Computed values

MgSe4Zn3 (space group P-43m), Li(Zn) by the study of a defect (r²SCAN, against HSE06's band edges, with one trapped carrier's self-interaction removed) -> dopant's formation energy in mid-gap 0.07 eV
HoO6Pr3 (space group Ia-3), Ca(Pr) by the study of a defect (r²SCAN, against HSE06's band edges, with one trapped carrier's self-interaction removed) -> dopant's formation energy in mid-gap 0.37 eV
pyrite-type GeN2, Ga(Ge) by the study of a defect (r²SCAN, against HSE06's band edges) -> dopant's formation energy in mid-gap -0.31 eV
O10Sn3Ti2 (space group Cmm2), Ga(Sn) by the study of a defect (r²SCAN, against HSE06's band edges, with one trapped carrier's self-interaction removed) -> dopant's formation energy in mid-gap 0.44 eV
AlPSZn (space group R3m), Be(Al) by the study of a defect (r²SCAN, against HSE06's band edges) -> dopant's formation energy in mid-gap 0.54 eV
Ir3Si5 (space group P21/c), Al on Si's site by the study of a defect (r²SCAN, against HSE06's band edges) -> dopant's formation energy in mid-gap -0.18 eV
C6F4O2 (space group P21/c), B(C) by the study of a defect (r²SCAN+rVV10, against HSE06's band edges) -> dopant's formation energy in mid-gap 2.07 eV
GeMg2P4Sn (space group I-4), Li(Mg) by the study of a defect (r²SCAN, against HSE06's band edges) -> dopant's formation energy in mid-gap 0.76 eV
MgTe2Zn (space group P-4m2), Li(Mg) by the study of a defect (r²SCAN+rVV10, against HSE06's band edges, with one trapped carrier's self-interaction removed) -> dopant's formation energy in mid-gap 0.06 eV
CaFe2O4-type O4SrY2, Ca(Y) by the study of a defect (r²SCAN, against HSE06's band edges, with one trapped carrier's self-interaction removed) -> dopant's formation energy in mid-gap -0.39 eV
wurtzite GaN (space group P63mc), Zn on Ga's site by the study of a defect (r²SCAN, against HSE06's band edges, with one trapped carrier's self-interaction removed) -> dopant's formation energy in mid-gap 1.53 eV
BeHgTe2 (space group I-42d), Sb(Te) by the study of a defect (r²SCAN+rVV10, against HSE06's band edges) -> dopant's formation energy in mid-gap 0.47 eV
Al2GeTe (space group I-42d), Be(Al) by the study of a defect (r²SCAN+rVV10, against HSE06's band edges) -> dopant's formation energy in mid-gap 0.69 eV
SrTe3O8 (space group P42/m), Rb on Sr's site by the study of a defect (r²SCAN, against HSE06's band edges, with one trapped carrier's self-interaction removed) -> dopant's formation energy in mid-gap 0.29 eV
BaSr2O3 (space group P-3m1), Na on Sr's site by the study of a defect (r²SCAN, against HSE06's band edges, with one trapped carrier's self-interaction removed) -> dopant's formation energy in mid-gap -0.25 eV
β-Al2TiO5 (space group Cmcm), Be on Al's site by the study of a defect (r²SCAN, against HSE06's band edges, with one trapped carrier's self-interaction removed) -> dopant's formation energy in mid-gap 1.53 eV